SG4 predicts that RbVN<sub>2</sub> (space group Fd-3m, no. 227) (fixed CsVN<sub>2</sub> cell) has a bulk modulus of 101 GPa.
DFT-PBEsol gives KCN<sub>5</sub>O<sub>2</sub> (space group P2<sub>1</sub>/c, no. 14) an a-axis length of 4.918 Å, a unit cell dimension b of 13.26 Å, a cell length c of 8.002 Å, a density ρ of 1.956 g cm⁻³, a mean nearest-neighbour (NN) spacing of 1.464 Å and a β angle of the conventional unit cell of 94.45 deg.
v2-sregTM predicts that Hf<sub>3</sub>ZrCN<sub>2</sub> (space group R3m, no. 160) (+1.5% uniaxial strain parallel to [11-20]) has an electronic density of states near the Fermi level (within about 0.2 eV) of 0.430 states/eV per atom.
hybrid DFT (HSE06) predicts that FrAg<sub>2</sub>CuSe<sub>2</sub> (space group C2/m, no. 12) has a Θ<sub>D</sub> (elastic) of 106.5 K.
DFT-PBEsol predicts that CuC2N3 (space group Pnma) (-2% biaxial strain in the (001) plane) has an average electron effective mass of 0.71 m₀.
DFT-PBEsol predicts that W<sub>2</sub>CoPtNi<sub>2</sub> (space group P4mm, no. 99) has a C13 of 220.9 GPa, a C33 of 343.7 GPa, a C44 of 155.2 GPa, a largest local spin magnetic moment μ<sub>spin</sub> of 0.987 Bohr magnetons, a VRH Poisson's ratio of 0.329 and a polycrystalline longitudinal sound velocity of 5.120 km s⁻¹.
DFT (r2SCAN) gives TiTa<sub>2</sub>GeC<sub>4</sub> (space group R3m, no. 160) a computed energy gap of 0.00 eV.
HSE06+D3(BJ) predicts that GeSSe (space group P2) has a heat of formation of -0.36 eV atom⁻¹.
hybrid DFT (HSE06) predicts that Ta2VO6 (space group P42/mnm) (+3% biaxial strain in the (001) plane) (remark: not the ground state) has a largest local spin magnetic moment μ<sub>spin</sub> of 2.143 Bohr magnetons and a 50th-percentile optical transition energy of 6.552 eV.
hybrid DFT (HSE06) predicts that CaAuZn<sub>3</sub> (space group I4mm, no. 107) (remark: without LO-TO splitting) has an ω<sub>max</sub>(Γ) of 187 cm⁻¹.
MGGAC gives BaPdO<sub>3</sub> (space group P6<sub>3</sub>mc, no. 186) (remark: doubtful) a directionally averaged hole effective mass (harmonic mean) of 3.483 m₀.
DFT (r2SCAN) predicts that MnFePtNi<sub>5</sub> (space group P4/mmm, no. 123) (remark: doubtful: it includes the strain energy of another functional's geometry) has a heat of formation of -0.22 eV atom⁻¹.
HSE06+D3 predicts that Bi<sub>7</sub>PS<sub>12</sub> (space group Pm, no. 6) has a density ρ of 6.314 g cm⁻³, a mean nearest-neighbour (NN) spacing of 2.555 Å, an a-axis length of 11.16 Å, a unit cell dimension b of 3.889 Å, a cell length c of 11.38 Å and a β angle of the conventional unit cell of 91.09 deg.
MACE-MPA-0 (machine-learned potential) gives Nb<sub>2</sub>AgCo<sub>3</sub> (space group R-3m, no. 166) a wavenumber of the lowest-lying optical phonon at the Brillouin zone centre (negative if imaginary) of -35.92 cm⁻¹.
WC gives K<sub>2</sub>PbSnGeS<sub>4</sub> (space group Cm, no. 8) (remark: doubtful: it includes the strain energy of another functional's geometry) a heat of formation of -0.71 eV atom⁻¹.
rev-vdW-DF2 gives ordered Ga<sub>0.625</sub>Al<sub>0.375</sub>Se<sub>0.625</sub>S<sub>0.375</sub> (space group P3m1, no. 156) a V/N of 23.8 Å³ per atom.
LC-ωPBE gives Al2NP (space group R3m) (at 8 GPa) a V/N of 13.9 Å³ per atom.
WC gives AuAsSe (space group P21/m) (at 3 GPa) (remark: doubtful) an electronic density of states near the Fermi level (within about 0.2 eV) of 0.389 states/eV per atom.
PET-OMAD-S (machine-learned potential) gives Hg4Zn3Te7 (space group R3m) (R3m order with 14% unlike pairs) a V/N of 31.7 Å³ per atom.
DFT (LDA) gives β-silicon nitride (-1.6% uniaxial strain parallel to [0001]) a directionally averaged hole effective mass (harmonic mean) of 1.009 m₀.
MACE-MPA-0 (machine-learned potential) gives Cr<sub>2</sub>Nb<sub>2</sub>C<sub>3</sub> (space group C2/m, no. 12) a wavenumber of the lowest-lying optical phonon at the Brillouin zone centre (negative if imaginary) of 166.6 cm⁻¹.
DFT-PBEsol predicts that Ca2ZnSi (space group Fm-3m) has a C44 of 43.75 GPa, a VRH Poisson's ratio of 0.201, a polycrystalline longitudinal sound velocity of 5.333 km s⁻¹, an isotropic aggregate V<sub>S</sub> of 3.261 km s⁻¹ and a Θ<sub>D</sub> (elastic) of 378.6 K.
DFT (r2SCAN) predicts that MnPtAl (space group P63/mmc) has a C13 of 81.77 GPa, a C33 of 234.7 GPa, a C44 of 35.26 GPa, a largest local spin magnetic moment μ<sub>spin</sub> of 3.929 Bohr magnetons, a VRH Poisson's ratio of 0.335 and a polycrystalline longitudinal sound velocity of 4.742 km s⁻¹.
MACE-MPA-0 (machine-learned potential) predicts that TiW<sub>3</sub>CN<sub>3</sub> (space group P3m1, no. 156) has a C44 of 124.9 GPa, a VRH Poisson's ratio of 0.375, a polycrystalline longitudinal sound velocity of 6.065 km s⁻¹, an isotropic aggregate V<sub>S</sub> of 2.716 km s⁻¹ and a Θ<sub>D</sub> (elastic) of 422.7 K.